Calculated properties

trigonal titanium tantalum aluminum carbide TiTa₇Al₂C₆ [P3m1]
functional: PET-OMAD-S (machine-learned potential)
atomic volume: 13 Å³ per atom

Ge [P43212], -1.2% uniaxial strain along [110]
functional: GGA-PBE
mean transverse strain ε_trans: 0.325 %

tetragonal barium lead zirconium oxide BaPbZr₂O₆ [P4/mmm], -1.5% uniaxial strain along [110]
functional: revPBE
E_strained − E_unstrained: 2.219 meV/atom
uniaxial stress (+ tensile, − compressive): -3.088 GPa

hexagonal YLuH₆O₆ [P-6]
functional: LAK
direction-averaged hole mass m_h (harmonic mean): 1.103 mₑ

rhombohedral ordered In₀.₅Ga₀.₅As₀.₅Sb₀.₅ [R3m]
functional: PBE+D3(BJ)
average DOS within approximately ±0.2 eV of the Fermi level: 0.092 states/eV per atom

tetragonal potassium lanthanum zirconium oxide KLaZr₂O₆ [I-42m], +1.6% biaxial strain in the (001) plane, other dimensions held
functional: GGA-PBE
calculated E_g^dir: 3.473 eV

tetragonal In₃P₂As [I-4m2]
functional: GGA-PBEsol
cell parameter a: 4.210 Å
length of lattice vector c: 17.81 Å
calculated density: 5.062 g/cm3
mean nearest-neighbour distance: 2.566 Å

rhombohedral lithium bismuth oxide LiBiO₃ [R-3c]
functional: r2SCAN+D4
remark: doubtful: it includes the strain energy of another functional's geometry
formation enthalpy: -1.4 eV atom⁻¹